DFT results

* amorphous Ga-Zn oxide (Ga:Zn = 2:1), O atom (bonded to 1 Ga and 3 Zn; 3.07 Å from the defect) at an O vacancy holding two H (charge +2; as one H on metal and a hydroxyl; the missing O was bonded to 2 Ga and 2 Zn; nearest metals Ga at 1.7 Å, Ga at 2.3 Å, Zn at 2.4 Å, Zn at 2.5 Å and Ga at 3.5 Å): HSE06 on r2SCAN geometries (remark: such values missed their lab check; a learned potential made the glass) C_Q (e²qQ/h) of ¹⁷O -1.99 MHz
* amorphous Ga-Zn-O with Ga:Zn = 1:5, O atom (bonded to 4 Zn at 1.94 to 2.01 Å), quenched, defect-free, sample ID 5: HSE06 on r2SCAN geometries (remark: such values missed their lab check; a learned potential made the glass) C_Q (e²qQ/h) of ¹⁷O 3.39 MHz
* amorphous Ga-Zn oxide (Ga:Zn = 5:1), O atom (bonded to 3 Ga; 2.40 Å from the defect) at an O vacancy (charge +2; the missing O was bonded to 3 Ga; nearest metals Ga at 1.9 Å, Ga at 2.6 Å, Ga at 2.8 Å, Ga at 3.0 Å and Ga at 3.0 Å): DFT (r2SCAN) (remark: such values missed their lab check; a learned potential made the glass; includes a lasting rearrangement of the glass) C_Q (e²qQ/h) of ¹⁷O 3.85 MHz, asymmetry ηQ of the quadrupole coupling tensor 0.29
* amorphous In-Ga oxide (In:Ga = 1:5), O atom (bonded to 3 Ga at 1.88 to 1.95 Å) (the higher in coupling of 2 such), defect-free, quenched sample 8: HSE06 on r2SCAN geometries (remark: such values missed their lab check; a learned potential made the glass) C_Q (e²qQ/h) of ¹⁷O 5.92 MHz
* non-crystalline Ga₂O₃, O atom (bonded to 3 Ga; 3.89 Å from the defect) at an O vacancy (charge +2; the missing O was bonded to 3 Ga; nearest metals Ga at 1.9 Å, Ga at 2.4 Å, Ga at 2.7 Å, Ga at 3.0 Å and Ga at 3.2 Å): HSE06 on r2SCAN geometries (remark: such values missed their lab check; a learned potential made the glass) C_Q (e²qQ/h) of ¹⁷O 6.28 MHz
* amorphous oxide with a metal composition of In:Ga:Zn = 1:4:1, O atom (bonded to 1 In and 2 Ga at 1.88 to 2.05 Å), quenched, defect-free, sample ID 3: HSE06 on r2SCAN geometries (remark: such values missed their lab check; a learned potential made the glass) C_Q (e²qQ/h) of ¹⁷O 5.40 MHz
* amorphous oxide with a metal composition of In:Ga:Zn = 2:3:1, O atom (bonded to 1 In and 2 Ga; 3.19 Å from the defect) at an O vacancy (charge 0; the missing O was bonded to 1 In and 2 Ga; nearest metals Ga at 1.5 Å, In at 1.9 Å, Ga at 2.4 Å, Ga at 3.3 Å and Ga at 3.7 Å): HSE06 on r2SCAN geometries (remark: such values missed their lab check; a learned potential made the glass) C_Q (e²qQ/h) of ¹⁷O 4.20 MHz
* amorphous In-Zn-O with In:Zn = 5:1, O atom (neighbours Zn at 1.97 Å (which has 4 O), In at 2.10 Å (5 O), Zn at 2.10 Å (4 O), In at 2.33 Å (6 O); 1.61 Å from the defect) at an O vacancy (charge +2; the missing O was bonded to 1 In and 2 Zn; nearest metals Zn at 2.0 Å, Zn at 2.1 Å, In at 2.3 Å, Zn at 3.2 Å and In at 3.6 Å): HSE06 on r2SCAN geometries (remark: such values missed their lab check; a learned potential made the glass; the sign means little, as η is near 1) C_Q (e²qQ/h) of ¹⁷O -2.74 MHz, asymmetry ηQ of the quadrupole coupling tensor 0.87
* amorphous phase of InGaZnO₄ (3 K/ps quench), O atom (neighbours Ga at 1.78 Å (which has 4 O), Zn at 1.98 Å (4 O), In at 2.08 Å (6 O); 3.25 Å from the defect) at an O vacancy with one H 3.4 Å away (charge -1; as H on metal; the missing O was bonded to 2 Ga and 2 Zn; the metals nearest to the vacant site are Zn at 1.3 Å, Zn at 1.6 Å, Ga at 2.3 Å, In at 2.8 Å and Ga at 3.2 Å): DFT (r2SCAN) (remark: such values missed their lab check; a learned potential made the glass; it may ionize in a larger cell; metals trap two of the electrons, and in HSE06 such forms are almost never as stable as charge +1) C_Q (e²qQ/h) of ¹⁷O 4.76 MHz, asymmetry ηQ of the quadrupole coupling tensor 0.50
* amorphous Ga-Zn-O with Ga:Zn = 1:1, O atom (bonded to 2 Ga and 1 Zn; 2.45 Å from the defect) at interstitial H (charge -1; as a hydroxyl; nearest metals Zn at 2.4 Å, Ga at 2.4 Å, Zn at 2.4 Å, Zn at 2.6 Å and Ga at 3.2 Å): HSE06 on r2SCAN geometries (remark: such values missed their lab check; a learned potential made the glass; metals trap two of the electrons; includes a lasting rearrangement of the glass) C_Q (e²qQ/h) of ¹⁷O -4.53 MHz
* amorphous In-Ga-O with In:Ga = 2:1, O atom (bonded to 3 In and 1 Ga at 1.93 to 2.28 Å), quenched, defect-free, sample ID 7: DFT (r2SCAN) (remark: such values missed their lab check; a learned potential made the glass) C_Q (e²qQ/h) of ¹⁷O 3.20 MHz, asymmetry ηQ of the quadrupole coupling tensor 0.27
* amorphous In-Ga-O with In:Ga = 1:2, O atom (bonded to 1 In and 2 Ga at 1.86 to 2.09 Å) (the lower in coupling of 2 such), quenched, defect-free, sample ID 8: DFT (r2SCAN) (remark: such values missed their lab check; a learned potential made the glass) C_Q (e²qQ/h) of ¹⁷O 2.19 MHz, asymmetry ηQ of the quadrupole coupling tensor 0.78
* amorphous In-Ga-Zn oxide (In:Ga:Zn = 3:2:1), O atom (bonded to 2 In and 1 Ga; to 2 In and 2 Ga without the defect; 3.62 Å from the defect) at interstitial H (charge -1; as a hydroxyl; nearest metals Ga at 2.3 Å, Zn at 2.6 Å, In at 2.7 Å, Ga at 2.7 Å and Ga at 3.0 Å): DFT (r2SCAN) (remark: such values missed their lab check; a learned potential made the glass; it may ionize in a larger cell; metals trap two of the electrons, and in HSE06 such forms are almost never as stable as charge +1) C_Q (e²qQ/h) of ¹⁷O 3.87 MHz, asymmetry ηQ of the quadrupole coupling tensor 0.73
* amorphous oxide with a metal composition of In:Ga:Zn = 10:1:1, O atom (bonded to 3 In; 3.56 Å from the defect) at an O vacancy holding one H (charge -1; as H on metal; the missing O was bonded to 3 In and 1 Ga; nearest metals In at 1.8 Å, Ga at 1.9 Å, In at 2.4 Å, In at 2.8 Å and In at 3.4 Å): HSE06 on r2SCAN geometries (remark: such values missed their lab check; a learned potential made the glass; it may ionize in a larger cell; metals trap two of the electrons, and in HSE06 such forms are almost never as stable as charge +1) C_Q (e²qQ/h) of ¹⁷O 5.77 MHz